Computed values

Calculations on W₂TiVO₈ (Immm, #71) ((001) in-plane biaxial strain of -2.4%) with HSE06 hybrid DFT (remark: not the ground state) yield a computed band gap of 0.00 eV.